Relaxed structures from a DFT study of the reaction Rh(CH2CHCH2)(CO)2* → Rh(CH2CHCH2)(CO)* + CO* on Si-terminated MnP-type RhSi(011) (axes b < a < c) precovered with 7.6 CH3 per nm²

They can include metastable forms and reference structures, such as a clean host or a free molecule. Learned potentials proposed many of the starting structures, and made any amorphous part.

A slab (C12H36Rh48Si48), relaxed in rev-vdW-DF2 with the first 48 atoms held:
144
Lattice="13.2151 0 0 -5.5688 11.9845 0 0 0 25" pbc="T T F"
Si 12.645 1.027 6
Si 5.431 1.414 6
Si 7.949 4.023 6
Si 0.735 4.41 6
Si 3.253 7.019 6
Si 9.255 7.406 6
Si -1.443 10.016 6
Si 4.559 10.403 6
Rh 10.353 0.718 6.726
Rh 1.421 2.201 6.726
Rh 5.657 3.714 6.726
Rh 9.94 5.197 6.726
Rh 0.961 6.71 6.726
Rh 5.244 8.194 6.726
Rh -3.735 9.707 6.726
Rh 0.548 11.19 6.726
Rh 3.475 0.243 6.992
Rh 7.711 1.756 6.992
Rh -1.221 3.239 6.992
Rh 3.015 4.752 6.992
Rh 7.298 6.235 6.992
Rh -1.681 7.748 6.992
Rh 2.602 9.231 6.992
Rh 6.838 10.744 6.992
Si 3.701 2.543 7.718
Si 9.702 2.93 7.718
Si -0.995 5.539 7.718
Si 5.006 5.926 7.718
Si 7.524 8.535 7.718
Si 0.31 8.922 7.718
Si 2.828 11.531 7.718
Si -4.386 11.918 7.718
Si 0.161 2.173 8.795
Si 6.162 2.559 8.795
Si 8.68 5.169 8.795
Si 1.466 5.556 8.795
Si 3.984 8.165 8.795
Si -3.23 8.552 8.795
Si -0.712 11.161 8.795
Si 5.289 11.548 8.795
Rh 6.848 0.35 9.521
Rh 11.084 1.863 9.521
Rh 2.152 3.346 9.521
Rh 6.388 4.859 9.521
Rh -2.544 6.343 9.521
Rh 1.692 7.856 9.521
Rh 5.975 9.339 9.521
Rh -3.004 10.852 9.521
Rh 4.236 1.395 9.707
Rh 8.427 2.915 9.734
Rh 8.057 7.385 9.704
Rh -0.96 8.919 9.689
Rh 7.558 11.916 9.715
Rh -0.471 4.377 9.762
Rh 3.744 5.902 9.762
Rh 3.375 10.412 9.814
Si -0.289 6.697 10.42
Si 9.122 0.749 10.493
Si 1.943 1.071 10.464
Si 4.421 3.695 10.503
Si 10.468 4.059 10.47
Si 5.776 7.067 10.473
Si 8.232 9.713 10.473
Si 1.077 10.072 10.462
Si 2.295 6.74 11.606
Si 5.632 0.388 11.66
Si 11.619 0.781 11.685
Si 0.971 3.362 11.663
Si 6.936 3.831 11.653
Si 9.451 6.385 11.691
Si 4.808 9.393 11.705
Si -2.471 9.792 11.7
Rh 3.32 0.141 12.15
Rh -1.726 7.555 12.128
Rh 7.141 6.149 12.182
Rh 6.843 10.555 12.206
Rh 7.601 1.6 12.29
Rh 2.478 9.041 12.335
Rh 0.701 1.097 12.422
Rh -1.326 3.077 12.361
Rh 9.215 4.097 12.388
Rh 2.919 4.561 12.38
Rh 0.275 5.586 12.404
Rh 4.529 7.117 12.428
Rh 8.81 8.568 12.39
Rh -0.194 10.097 12.38
Rh 4.999 2.614 12.46
Rh 4.089 11.518 12.508
Si 0.448 7.906 12.898
Si 9.852 1.918 13.319
Si 2.757 2.193 13.317
Si 5.24 4.954 13.296
Si -2.043 5.321 13.253
Si 6.588 8.257 13.291
Si -4.16 10.883 13.283
Si 1.783 11.263 13.301
C 6.826 2.154 14.241
H 5.71 2.11 14.377
C -0.593 2.801 14.378
C 2.25 5.045 14.386
C 2.843 8.455 14.392
H 7.165 3.159 14.507
H 0.385 3.267 14.496
H 1.147 5.111 14.495
H 3.668 7.716 14.456
C 4.854 11.176 14.511
H 4.971 10.1 14.63
H -0.511 1.734 14.653
H 2.655 6.017 14.666
H 5.816 11.661 14.724
H 1.985 8 14.917
H 3.154 9.347 14.94
H 7.199 1.444 14.977
H -1.29 3.28 15.072
H 2.595 4.294 15.099
C -2.246 5.72 15.104
C 1.256 11.178 15.139
C 2.804 1.974 15.215
C 9.783 2.046 15.222
C 5.437 4.969 15.194
H -2.815 6.661 15.169
C 6.566 8.305 15.201
C -3.865 10.663 15.152
H 4.098 11.536 15.217
H 0.332 11.757 15.281
H 3.16 0.948 15.384
H 1.031 10.132 15.387
H -2.786 10.728 15.36
H 9.588 3.095 15.489
H 6.486 5.174 15.454
H 7.335 7.593 15.546
H -4.219 9.68 15.491
H 8.964 1.444 15.629
H 4.823 5.779 15.618
H -1.259 5.892 15.563
H 5.601 7.992 15.625
H 6.813 9.302 15.588
H 10.707 1.727 15.715
H 1.823 2.081 15.701
H 3.513 2.659 15.702
H 5.136 4.024 15.668
H 10.437 4.949 15.679
H -4.381 11.445 15.732
H 2.009 11.541 15.858
